DFT results

Fe11YB (P4/nmm)
functional: r2SCAN
bulk modulus: 140 GPa